Relaxed structures from a DFT study of these cases:
- an O vacancy with added OH near the interface of nitrided SiO2 on the polar faces of 4H-SiC
- an O vacancy near the interface of nitrided SiO2 on the polar faces of 4H-SiC

They can include metastable forms and reference structures, such as a clean host or a free molecule. Learned potentials proposed many of the starting structures, and made any amorphous part.

A periodic cell (C83H4N13O62Si122, charge -1), relaxed in r2SCAN:
284
Lattice="11.0972 0 0 -0.4268 11.089 0 -0.4669 -0.38 26.8402" pbc="T T T"
C 7.985 0.705 0.549
C 2.027 2.061 0.715
C 3.288 7.29 0.694
C 0.21 7.95 0.685
C 10.131 2.941 0.797
C 6.34 6.519 0.755
N 5.006 1.381 0.92
C 1.216 5.061 0.862
N 8.376 8.789 0.883
N 5.406 9.569 0.863
N 2.451 10.252 0.939
N 10.545 10.973 0.895
N 7.095 3.611 0.967
N 4.194 4.288 0.968
N 9.252 5.827 0.999
Si 9.73 1.137 1.314
Si 5.028 7.856 1.284
Si 1.996 8.554 1.334
Si 10.047 9.291 1.298
Si 7.104 10.009 1.26
Si 1.578 0.326 1.366
Si 6.68 1.907 1.356
Si 3.759 2.591 1.365
Si 0.765 3.335 1.429
Si 8.778 4.139 1.433
Si 5.843 4.779 1.438
Si 2.945 5.517 1.429
Si 8.051 7.079 1.404
Si 4.14 10.761 1.365
Si -0.157 6.253 1.468
C 1.579 0.382 3.249
C 9.685 1.137 3.212
C 6.711 1.861 3.241
C 4.994 7.777 3.194
C 1.994 8.501 3.228
C 10.128 9.242 3.207
C 7.13 10.032 3.183
C 4.143 10.737 3.247
C 3.714 2.595 3.256
C 0.747 3.338 3.29
C 8.833 4.092 3.295
C 5.856 4.832 3.299
C 2.883 5.568 3.29
C -0.118 6.292 3.314
C 7.982 7.06 3.274
Si 8.839 10.49 3.849
Si 6.278 0.144 3.881
Si 3.289 0.874 3.896
Si 0.302 1.608 3.889
Si 8.409 2.357 3.892
Si 5.427 3.094 3.902
Si 2.457 3.834 3.914
Si 10.549 4.566 3.925
Si 7.558 5.332 3.923
Si 4.583 6.068 3.906
Si 1.592 6.791 3.911
Si 9.691 7.542 3.909
Si 6.7 8.299 3.861
Si 3.711 9.01 3.867
Si 0.723 9.742 3.879
C 8.838 10.484 5.749
C 6.277 0.142 5.776
C 3.292 0.879 5.786
C 0.303 1.612 5.773
C 8.414 2.356 5.778
C 5.434 3.099 5.784
C 2.453 3.841 5.789
C 10.551 4.575 5.797
C 7.559 5.329 5.797
C 4.579 6.071 5.786
C 1.589 6.797 5.796
C 9.69 7.543 5.791
C 6.696 8.284 5.761
C 3.712 9.01 5.771
C 0.728 9.742 5.772
Si 1.582 0.377 6.406
Si 9.692 1.115 6.398
Si 6.709 1.865 6.419
Si 3.73 2.607 6.416
Si 0.742 3.342 6.405
Si 8.836 4.089 6.41
Si 5.851 4.832 6.418
Si 2.877 5.569 6.418
Si -0.127 6.309 6.417
Si 7.98 7.054 6.422
Si 4.996 7.79 6.419
Si 2.009 8.52 6.427
Si 10.118 9.265 6.418
Si 7.13 9.999 6.402
Si 4.143 10.736 6.417
C 1.585 0.375 8.282
C 9.692 1.112 8.267
C 6.709 1.869 8.299
C 3.737 2.612 8.289
C 0.746 3.347 8.272
C 8.83 4.096 8.273
C 5.846 4.834 8.295
C 2.879 5.572 8.293
C -0.131 6.316 8.288
C 7.983 7.05 8.308
C 4.994 7.786 8.307
C 2.007 8.521 8.32
C 10.12 9.27 8.306
C 7.128 9.993 8.284
C 4.142 10.735 8.309
Si 7.988 0.626 8.928
Si 2.037 2.09 8.895
Si 10.107 2.848 8.863
Si 7.128 3.606 8.931
Si 1.164 5.1 8.896
Si 9.268 5.809 8.948
Si 6.275 6.554 8.946
Si 8.413 8.778 8.944
Si 5.424 9.504 8.948
Si -0.119 -0.092 8.957
Si 5.003 1.376 8.952
Si 4.148 4.336 8.95
Si 3.289 7.289 8.96
Si 0.291 8.032 8.959
Si 2.431 10.247 8.962
C 10.126 2.857 10.691
C 7.98 0.604 10.796
C 5.011 1.381 10.834
C 2.054 2.083 10.756
C 7.114 3.633 10.799
C 1.169 5.116 10.758
C 9.269 5.794 10.835
C 6.276 6.559 10.843
C 8.417 8.781 10.839
C 5.415 9.493 10.85
C -0.123 -0.069 10.851
C 4.146 4.342 10.858
C 3.281 7.283 10.865
C 0.28 8.03 10.865
C 2.426 10.243 10.87
Si 0.738 3.343 11.17
Si 8.003 7.043 11.441
Si 1.578 0.41 11.505
Si 9.639 1.228 11.482
Si 6.778 1.902 11.457
Si 3.722 2.605 11.465
Si 8.852 3.989 11.47
Si 5.867 4.833 11.473
Si 2.845 5.552 11.492
Si -0.131 6.279 11.488
Si 4.989 7.765 11.496
Si 1.984 8.51 11.491
Si 10.119 9.308 11.479
Si 7.125 10.007 11.452
Si 4.15 10.749 11.464
C 0.736 3.336 12.9
C 6.625 1.881 13.333
C 8.002 7.072 13.317
C 9.795 1.146 13.411
Si 8.423 2.372 13.363
C 3.692 2.63 13.383
C 8.938 4.133 13.404
C 5.911 4.841 13.401
C 2.833 5.519 13.433
C -0.115 6.271 13.445
C 4.975 7.736 13.424
C 1.973 8.501 13.383
C 10.119 9.32 13.4
C 7.124 10.03 13.352
C 4.146 10.719 13.363
C 1.61 0.43 13.501
Si 0.376 1.846 13.945
Si 2.221 3.752 13.901
Si -0.365 4.404 13.923
Si 7.669 5.348 13.942
Si 3.688 8.996 13.934
Si 6.259 0.175 13.956
Si 3.347 0.902 14.004
Si 5.425 3.134 13.997
Si 9.686 7.592 13.957
Si 6.707 8.284 13.974
Si 8.823 10.57 13.972
Si 4.559 5.975 14.056
Si 1.572 6.747 14.078
Si 0.722 9.764 14.076
C 0.773 3.332 15.223
H 6.712 8.275 15.458
O 3.644 0.989 15.641
O 7.907 5.46 15.585
O 3.49 8.947 15.566
O 8.549 10.756 15.614
N 6.311 0.418 15.709
O 4.548 5.689 15.71
N 9.502 7.787 15.682
O 8.48 2.21 15.848
N 5.418 3.118 15.781
N 0.738 9.441 15.838
N 1.625 6.804 15.872
H 7.971 2.963 16.173
Si 7.912 0.714 16.263
Si 5.064 1.472 16.296
H 0.776 3.315 16.314
Si 2.134 8.445 16.3
Si 8.965 6.343 16.444
Si 5 4.506 16.742
O 10.328 5.457 16.733
Si -0.62 8.784 16.708
Si 0.599 6.262 17.176
O 6.11 5.168 17.744
O 0.028 7.691 17.741
O 7.847 0.721 17.847
O 3.903 3.93 17.842
O 8.204 6.796 17.775
O 2.595 8.431 17.836
O 4.902 1.516 17.92
O 9.755 9.689 17.85
Si 6.867 6.345 18.546
O 1.149 5.65 18.606
Si 3.992 2.586 18.758
O 5.94 7.659 18.755
O 0.268 0.646 18.864
O 2.511 1.984 18.998
Si 10.005 10.453 19.244
Si 7.604 0.323 19.369
Si 2.451 8.843 19.373
O 2.073 10.417 19.404
O 5.993 10.306 19.477
Si 1.715 0.734 19.595
Si 5.502 8.79 19.827
O 7.435 5.778 19.945
O 8.578 10.802 19.858
Si 0.672 6.363 20.021
O 10.132 6.198 20.126
O 1.409 7.827 20.101
O 3.91 8.733 20.05
O 7.422 1.711 20.177
O 4.634 2.804 20.222
O -0.366 9.785 20.574
Si 8.799 5.511 20.771
O 8.924 3.883 20.914
O 1.404 0.855 21.199
O 6.181 8.376 21.23
Si 7.918 2.692 21.378
O 1.187 5.639 21.387
Si 5.121 2.602 21.745
Si 0.204 10.652 21.844
O 6.542 3.364 21.932
O 5.424 1.057 22.16
O 8.562 6.163 22.223
O 7.56 10.401 22.189
O 8.652 1.81 22.525
Si 6.578 9.179 22.559
O 3.971 3.107 22.747
O 10.507 -0.003 22.787
O 1.263 9.891 22.809
Si 8.956 0.296 23.021
Si 1.285 5.777 22.99
O 5.286 9.801 23.295
O 2.333 6.923 23.438
Si 5.269 0.239 23.55
O 1.827 4.371 23.547
Si 7.725 6.604 23.512
O 7.329 8.16 23.518
O 6.395 5.692 23.664
O -0.108 6.12 23.725
O 3.707 0.233 23.881
Si 3.176 3.653 24.035
Si 2.033 10.352 24.167
O 8.609 -0.01 24.589
O 4.583 7.305 24.667
O 6.136 0.879 24.78
O 4.197 4.668 24.773
Si 5.291 5.852 24.825
O 8.634 6.506 24.821
Si 2.988 7.517 24.784
O 2.58 9.054 24.933
O 1.497 0.122 25.13
O 2.639 2.526 25.062
Si 10.131 6.04 25.098
O -0.059 2.143 25.203
O 8.272 2.36 25.344
Si 7.596 0.863 25.525
O 9.995 4.455 25.453
Si 1.418 1.645 25.685
Si 9.736 2.902 25.823
O 2.533 6.695 26.113
O -0.284 7.143 26.111
O 6.122 5.868 26.201
H 0.796 4.685 26.612

A periodic cell (C83H4N13O62Si122, net moment 1 μB), relaxed in r2SCAN:
284
Lattice="11.0972 0 0 -0.4268 11.089 0 -0.4669 -0.38 26.8402" pbc="T T T"
C 7.985 0.701 0.546
C 2.026 2.058 0.714
C 3.287 7.288 0.696
C 0.209 7.948 0.689
C 10.129 2.939 0.797
C 6.34 6.515 0.756
N 5.005 1.377 0.924
C 1.215 5.058 0.863
N 8.375 8.785 0.887
N 5.406 9.565 0.866
N 2.45 10.249 0.941
N 10.544 10.97 0.898
N 7.095 3.607 0.971
N 4.193 4.284 0.972
N 9.251 5.823 1.006
Si 9.729 1.134 1.311
Si 5.027 7.852 1.284
Si 1.994 8.55 1.335
Si 10.046 9.288 1.299
Si 7.104 10.006 1.257
Si 1.577 0.323 1.363
Si 6.68 1.902 1.354
Si 3.758 2.588 1.364
Si 0.764 3.332 1.427
Si 8.776 4.135 1.433
Si 5.842 4.776 1.437
Si 2.944 5.514 1.427
Si 8.049 7.075 1.406
Si 4.139 10.757 1.364
Si -0.158 6.249 1.469
C 9.684 1.132 3.214
C 6.711 1.855 3.243
C 4.994 7.772 3.198
C 1.993 8.496 3.231
C 10.126 9.238 3.211
C 7.129 10.027 3.186
C 1.579 0.377 3.251
C 3.713 2.59 3.259
C 0.746 3.333 3.293
C 8.832 4.087 3.299
C 5.856 4.827 3.302
C 2.882 5.563 3.294
C -0.119 6.286 3.318
C 7.981 7.055 3.279
C 4.142 10.732 3.25
Si 8.838 10.486 3.848
Si 6.277 0.139 3.88
Si 3.288 0.868 3.894
Si 0.301 1.603 3.887
Si 8.408 2.352 3.891
Si 5.427 3.088 3.901
Si 2.455 3.828 3.914
Si 10.548 4.56 3.924
Si 7.558 5.327 3.923
Si 4.583 6.062 3.906
Si 1.592 6.785 3.91
Si 9.691 7.537 3.908
Si 6.7 8.295 3.861
Si 3.711 9.005 3.866
Si 0.722 9.738 3.876
C 6.277 0.136 5.781
C 3.291 0.872 5.788
C 0.301 1.605 5.777
C 8.414 2.349 5.784
C 5.434 3.091 5.789
C 2.45 3.833 5.795
C 10.55 4.567 5.802
C 7.559 5.322 5.803
C 4.58 6.062 5.792
C 1.589 6.789 5.799
C 9.69 7.536 5.794
C 6.696 8.279 5.768
C 3.712 9.002 5.773
C 0.728 9.735 5.774
C 8.837 10.478 5.754
Si 1.582 0.369 6.401
Si 9.691 1.108 6.396
Si 6.708 1.858 6.417
Si 3.729 2.599 6.412
Si 0.739 3.334 6.407
Si 8.835 4.082 6.409
Si 5.852 4.823 6.419
Si 2.877 5.561 6.416
Si -0.127 6.302 6.413
Si 7.98 7.048 6.419
Si 4.996 7.782 6.417
Si 2.009 8.512 6.422
Si 10.118 9.258 6.413
Si 7.13 9.995 6.403
Si 4.143 10.728 6.413
C 1.585 0.365 8.283
C 9.691 1.104 8.275
C 6.709 1.861 8.307
C 3.735 2.603 8.292
C 0.741 3.336 8.285
C 8.83 4.087 8.281
C 5.849 4.822 8.306
C 2.879 5.561 8.296
C -0.131 6.307 8.29
C 7.983 7.043 8.312
C 4.994 7.777 8.31
C 2.007 8.511 8.321
C 10.12 9.261 8.308
C 7.129 9.99 8.296
C 4.142 10.726 8.311
Si -0.117 -0.103 8.945
Si 7.988 0.623 8.933
Si 5 1.366 8.944
Si 2.036 2.08 8.892
Si 10.1 2.838 8.869
Si 7.131 3.594 8.935
Si 4.147 4.327 8.948
Si 1.165 5.092 8.894
Si 9.269 5.803 8.939
Si 6.274 6.545 8.944
Si 8.414 8.77 8.941
Si 5.423 9.495 8.946
Si 3.289 7.279 8.956
Si 0.293 8.022 8.953
Si 2.431 10.235 8.955
C 10.104 2.84 10.715
C 7.987 0.615 10.824
C 5.002 1.368 10.838
C 2.05 2.071 10.757
C 7.131 3.607 10.824
C 1.168 5.105 10.759
C 9.271 5.793 10.838
C 6.277 6.546 10.844
C 8.417 8.775 10.84
C -0.115 -0.087 10.851
C 4.149 4.33 10.86
C 3.282 7.271 10.866
C 0.282 8.02 10.863
C 5.416 9.484 10.851
C 2.425 10.229 10.868
Si 0.737 3.333 11.166
Si 6.734 1.879 11.447
Si 7.997 7.04 11.441
Si 1.589 0.397 11.504
Si 9.681 1.174 11.458
Si 3.713 2.599 11.465
Si 8.863 4.031 11.451
Si 5.867 4.822 11.476
Si 2.846 5.542 11.492
Si -0.122 6.274 11.488
Si 4.988 7.752 11.494
Si 1.986 8.497 11.489
Si 10.121 9.287 11.477
Si 7.123 9.996 11.454
Si 4.144 10.73 11.462
C 0.737 3.323 12.895
C 6.652 1.872 13.326
C 8.002 7.058 13.317
C 9.761 1.151 13.38
C 3.692 2.617 13.384
C 8.922 4.087 13.381
C 5.91 4.83 13.402
C 2.831 5.506 13.435
C -0.118 6.256 13.444
C 4.973 7.722 13.423
C 1.971 8.487 13.38
C 10.119 9.309 13.396
C 7.119 10.011 13.355
C 4.139 10.708 13.36
C 1.605 0.417 13.499
Si 8.411 2.356 13.664
Si 6.249 0.153 13.944
Si 0.377 1.833 13.934
Si 2.219 3.741 13.901
Si -0.362 4.392 13.915
Si 7.666 5.337 13.934
Si 3.686 8.981 13.934
Si 3.341 0.89 14.006
Si 5.42 3.126 13.995
Si 9.687 7.579 13.958
Si 6.702 8.263 13.978
Si 8.819 10.549 13.95
Si 4.555 5.964 14.057
Si 1.572 6.735 14.084
Si 0.725 9.749 14.078
C 0.755 3.311 15.219
H 6.713 8.257 15.462
O 3.639 0.984 15.641
O 8.403 2.212 15.605
O 7.95 5.414 15.572
O 3.493 8.942 15.563
O 8.556 10.769 15.598
N 6.295 0.398 15.705
O 4.555 5.678 15.706
N 9.508 7.773 15.677
N 5.437 3.106 15.777
N 0.742 9.429 15.832
N 1.631 6.795 15.873
H 7.963 2.978 16.015
Si 7.887 0.683 16.232
Si 5.052 1.469 16.303
H 0.754 3.292 16.31
Si 2.14 8.436 16.301
Si 8.986 6.325 16.442
Si 5.012 4.503 16.744
O 10.349 5.444 16.732
Si -0.613 8.772 16.706
Si 0.614 6.256 17.189
O 6.127 5.166 17.734
O 0.031 7.684 17.74
O 7.895 0.908 17.795
O 3.911 3.927 17.828
O 8.213 6.784 17.757
O 2.598 8.418 17.831
O 9.755 9.691 17.828
O 4.907 1.518 17.922
Si 6.871 6.358 18.537
O 1.164 5.656 18.617
O 5.944 7.679 18.697
O 0.274 0.654 18.827
Si 3.992 2.591 18.76
O 2.51 1.991 18.97
Si 10.009 10.469 19.218
Si 7.61 0.391 19.305
O 6.021 10.346 19.326
Si 2.464 8.855 19.365
O 2.066 10.423 19.37
Si 1.716 0.741 19.57
O 8.998 -0.241 19.783
Si 5.528 8.84 19.751
O 7.435 5.82 19.944
Si 0.683 6.376 20.032
O 3.941 8.786 20.009
O 10.14 6.219 20.119
O 1.429 7.839 20.102
O 7.407 1.743 20.156
O 4.625 2.814 20.221
O -0.385 9.809 20.56
Si 8.805 5.529 20.761
O 8.92 3.899 20.872
O 6.23 8.452 21.146
O 1.409 0.865 21.17
Si 7.913 2.72 21.361
O 1.188 5.651 21.395
Si 5.12 2.622 21.747
Si 0.203 10.673 21.83
O 6.538 3.394 21.915
O 5.435 1.078 22.153
O 8.573 6.147 22.225
O 7.587 10.436 22.154
O 8.648 1.843 22.509
Si 6.603 9.212 22.508
O 3.97 3.122 22.749
O 10.517 0.045 22.771
O 1.257 9.905 22.793
Si 8.963 0.331 23.007
Si 1.288 5.784 23
O 5.304 9.813 23.248
O 2.342 6.924 23.442
Si 5.274 0.242 23.533
Si 7.728 6.617 23.499
O 7.34 8.172 23.455
O 1.824 4.375 23.555
O 6.395 5.712 23.663
O -0.106 6.13 23.731
O 3.712 0.229 23.859
Si 3.178 3.663 24.041
Si 2.031 10.359 24.153
O 8.612 0.005 24.57
O 4.587 7.32 24.685
O 6.135 0.87 24.775
O 4.199 4.681 24.775
Si 5.294 5.865 24.828
O 8.633 6.538 24.815
Si 2.99 7.526 24.788
O 2.572 9.062 24.925
O 1.5 0.132 25.118
O 2.646 2.532 25.067
Si 10.123 6.051 25.098
O -0.056 2.159 25.205
O 8.268 2.363 25.346
Si 7.595 0.864 25.517
O 9.977 4.467 25.455
Si 1.42 1.652 25.681
Si 9.732 2.909 25.821
O 2.528 6.703 26.117
O -0.287 7.144 26.118
O 6.128 5.867 26.204
H 0.792 4.684 26.613

A periodic cell (C83H4N13O62Si122, net moment 1 μB), relaxed in r2SCAN:
284
Lattice="11.0972 0 0 -0.4268 11.089 0 -0.4669 -0.38 26.8402" pbc="T T T"
C 7.987 0.701 0.546
C 2.027 2.059 0.715
C 3.287 7.288 0.696
C 0.21 7.948 0.689
C 10.13 2.94 0.798
C 6.341 6.515 0.757
N 5.006 1.377 0.924
C 1.216 5.058 0.864
N 8.376 8.786 0.887
N 5.407 9.565 0.866
N 2.451 10.249 0.941
N 10.544 10.97 0.898
N 7.096 3.607 0.971
N 4.194 4.284 0.972
N 9.251 5.824 1.006
Si 9.73 1.135 1.311
Si 5.028 7.853 1.283
Si 1.995 8.551 1.335
Si 10.047 9.288 1.299
Si 7.104 10.006 1.257
Si 1.578 0.323 1.363
Si 6.681 1.902 1.354
Si 3.759 2.588 1.364
Si 0.764 3.332 1.428
Si 8.777 4.135 1.434
Si 5.843 4.776 1.437
Si 2.945 5.514 1.427
Si 8.05 7.075 1.406
Si 4.14 10.757 1.364
Si -0.157 6.249 1.469
C 9.685 1.133 3.214
C 6.711 1.855 3.243
C 4.995 7.772 3.198
C 1.994 8.496 3.231
C 10.127 9.238 3.211
C 7.13 10.028 3.186
C 1.579 0.377 3.251
C 3.714 2.59 3.259
C 0.747 3.333 3.293
C 8.832 4.087 3.299
C 5.857 4.827 3.302
C 2.883 5.563 3.294
C -0.118 6.287 3.318
C 7.982 7.056 3.279
C 4.143 10.732 3.25
Si 8.839 10.486 3.848
Si 6.278 0.139 3.88
Si 3.288 0.868 3.894
Si 0.301 1.603 3.887
Si 8.408 2.352 3.891
Si 5.428 3.088 3.901
Si 2.455 3.828 3.914
Si 10.548 4.56 3.924
Si 7.558 5.327 3.923
Si 4.584 6.062 3.906
Si 1.592 6.785 3.91
Si 9.691 7.537 3.908
Si 6.7 8.295 3.861
Si 3.712 9.005 3.865
Si 0.723 9.738 3.876
C 6.278 0.136 5.781
C 3.292 0.872 5.788
C 0.302 1.605 5.777
C 8.414 2.349 5.784
C 5.434 3.091 5.789
C 2.451 3.833 5.796
C 10.55 4.567 5.802
C 7.559 5.322 5.803
C 4.581 6.062 5.792
C 1.589 6.789 5.799
C 9.69 7.535 5.794
C 6.696 8.279 5.768
C 3.713 9.002 5.773
C 0.728 9.735 5.774
C 8.838 10.478 5.754
Si 1.582 0.369 6.401
Si 9.692 1.108 6.396
Si 6.709 1.858 6.417
Si 3.73 2.599 6.413
Si 0.739 3.334 6.407
Si 8.835 4.082 6.409
Si 5.853 4.823 6.42
Si 2.877 5.561 6.416
Si -0.126 6.302 6.413
Si 7.98 7.048 6.418
Si 4.996 7.782 6.417
Si 2.01 8.512 6.422
Si 10.119 9.257 6.412
Si 7.13 9.995 6.403
Si 4.143 10.728 6.413
C 1.586 0.365 8.282
C 9.692 1.104 8.275
C 6.709 1.861 8.307
C 3.736 2.602 8.292
C 0.741 3.336 8.285
C 8.83 4.087 8.281
C 5.849 4.822 8.306
C 2.88 5.561 8.296
C -0.13 6.307 8.29
C 7.983 7.043 8.312
C 4.995 7.776 8.31
C 2.008 8.511 8.32
C 10.121 9.261 8.307
C 7.129 9.99 8.296
C 4.142 10.726 8.311
Si -0.116 -0.104 8.943
Si 7.988 0.623 8.933
Si 5.001 1.366 8.945
Si 2.036 2.08 8.891
Si 10.1 2.838 8.869
Si 7.131 3.594 8.936
Si 4.147 4.326 8.949
Si 1.165 5.092 8.894
Si 9.269 5.803 8.939
Si 6.275 6.545 8.944
Si 8.414 8.77 8.941
Si 5.423 9.494 8.946
Si 3.29 7.279 8.956
Si 0.293 8.022 8.952
Si 2.432 10.235 8.955
C 10.104 2.839 10.716
C -0.115 -0.088 10.849
C 7.986 0.615 10.824
C 5.003 1.368 10.839
C 2.05 2.07 10.755
C 7.131 3.607 10.826
C 1.168 5.104 10.759
C 9.272 5.793 10.838
C 6.277 6.546 10.844
C 8.417 8.775 10.839
C 4.149 4.329 10.861
C 3.282 7.27 10.866
C 0.282 8.02 10.862
C 5.416 9.483 10.85
C 2.426 10.229 10.867
Si 0.737 3.333 11.165
Si 7.997 7.04 11.441
Si 1.589 0.396 11.501
Si 9.682 1.172 11.457
Si 6.735 1.879 11.45
Si 3.712 2.598 11.464
Si 8.863 4.031 11.452
Si 5.867 4.823 11.479
Si 2.846 5.541 11.492
Si -0.122 6.275 11.486
Si 4.989 7.752 11.494
Si 1.987 8.496 11.488
Si 10.121 9.287 11.476
Si 7.123 9.995 11.453
Si 4.145 10.729 11.461
C 0.736 3.322 12.896
C 6.652 1.873 13.333
C 8.002 7.059 13.315
C 9.759 1.151 13.377
C 3.689 2.614 13.38
C 8.923 4.089 13.386
C 5.909 4.83 13.404
C 2.83 5.504 13.437
C -0.118 6.258 13.442
C 4.973 7.722 13.421
C 1.971 8.486 13.38
C 10.119 9.309 13.394
C 7.117 10.011 13.353
C 4.14 10.707 13.359
C 1.605 0.415 13.495
Si 8.409 2.36 13.666
Si 6.249 0.154 13.945
Si 0.377 1.827 13.926
Si 2.22 3.738 13.898
Si -0.362 4.398 13.908
Si 7.663 5.338 13.941
Si 3.687 8.98 13.933
Si 3.342 0.887 14.005
Si 5.415 3.129 14.001
Si 9.685 7.581 13.958
Si 6.701 8.263 13.976
Si 8.817 10.546 13.952
Si 4.556 5.965 14.061
Si 1.571 6.735 14.083
Si 0.725 9.748 14.076
C 0.745 3.305 15.22
H 6.712 8.258 15.46
O 3.638 0.969 15.64
O 8.356 2.21 15.601
O 7.945 5.444 15.571
O 3.496 8.936 15.561
O 8.547 10.744 15.601
N 6.297 0.411 15.705
O 4.555 5.691 15.709
N 9.512 7.782 15.677
N 5.384 3.112 15.769
N 0.747 9.431 15.831
N 1.626 6.793 15.872
H 8.956 2.77 16.115
Si 7.885 0.674 16.235
Si 5.044 1.48 16.301
H 0.76 3.29 16.312
Si 2.142 8.433 16.299
Si 8.978 6.341 16.445
Si 5.009 4.507 16.744
O 10.338 5.445 16.736
Si -0.609 8.778 16.706
Si 0.608 6.257 17.189
O 6.125 5.174 17.732
O 0.028 7.686 17.74
O 7.933 0.896 17.797
O 3.912 3.94 17.842
O 8.209 6.802 17.762
O 2.601 8.41 17.829
O 9.768 9.701 17.83
O 4.904 1.523 17.92
Si 6.866 6.363 18.535
O 1.158 5.655 18.616
O 5.936 7.682 18.7
O 0.263 0.671 18.842
Si 3.992 2.597 18.762
O 2.508 1.996 18.968
Si 10.012 10.471 19.226
Si 7.62 0.386 19.306
O 2.053 10.424 19.35
O 6.022 10.35 19.318
Si 2.461 8.859 19.359
Si 1.715 0.747 19.571
Si 5.524 8.847 19.749
O 8.998 -0.257 19.796
O 7.434 5.825 19.943
Si 0.682 6.379 20.032
O 3.936 8.803 20.009
O 10.139 6.222 20.118
O 1.43 7.84 20.099
O 7.416 1.741 20.151
O 4.624 2.809 20.224
O -0.376 9.81 20.563
Si 8.803 5.531 20.758
O 8.92 3.901 20.864
O 6.227 8.462 21.144
O 1.423 0.862 21.174
Si 7.916 2.72 21.358
O 1.188 5.653 21.394
Si 5.122 2.619 21.748
Si 0.21 10.674 21.834
O 6.541 3.392 21.911
O 5.438 1.076 22.155
O 8.573 6.143 22.225
O 7.587 10.439 22.161
O 8.652 1.846 22.508
Si 6.603 9.213 22.509
O 10.521 0.05 22.769
O 3.975 3.12 22.752
O 1.26 9.904 22.798
Si 8.967 0.334 23.009
Si 1.289 5.785 22.999
O 5.305 9.812 23.253
O 2.343 6.926 23.442
Si 5.277 0.242 23.536
Si 7.729 6.615 23.498
O 7.34 8.17 23.451
O 1.827 4.376 23.551
O 6.396 5.71 23.663
O -0.104 6.13 23.731
O 3.714 0.23 23.863
Si 3.18 3.664 24.041
Si 2.034 10.359 24.158
O 8.619 0.01 24.572
O 4.588 7.32 24.686
O 6.138 0.871 24.776
O 4.199 4.682 24.776
Si 5.295 5.864 24.828
O 8.634 6.539 24.814
Si 2.991 7.525 24.789
O 2.575 9.062 24.928
O 1.501 0.132 25.121
O 2.646 2.533 25.067
Si 10.125 6.052 25.097
O -0.056 2.159 25.205
O 8.269 2.366 25.346
Si 7.599 0.865 25.518
O 9.979 4.468 25.455
Si 1.421 1.653 25.682
Si 9.733 2.911 25.821
O 2.529 6.702 26.117
O -0.286 7.145 26.117
O 6.13 5.867 26.205
H 0.793 4.684 26.614
